Simulation summary

We ran GGA-PBEsol on rhombohedral InN4Sc2Y (R3m, #160) (-2.4% biaxial strain in the (0001) plane) and found that its average volume per atom is 11.9 Å³/atom.
When NaLaZr2O6 (P4/mmm) is calculated with LAK, the average volume per atom is 14.2 Å³/atom.